single Cu adatom on the Cu_0.75Mo_0.25 surface alloy on Cu(100) (alloyed in the top layer only) by transition-state theory on RPBE with PBEsol's prefactor (remark: not checked against measurements; the added element's arrangement is assumed; the prefactor is assumed, and may be tenfold off) => exchange frequency per pathway with a surface atom at 25 °C 7.0 s⁻¹, exchange frequency per pathway with a surface atom at 100 °C 1600 s⁻¹, exchange frequency per pathway with a surface atom at 250 °C 780000 s⁻¹, exchange frequency per pathway with a surface atom at 400 °C 2.4e+07 s⁻¹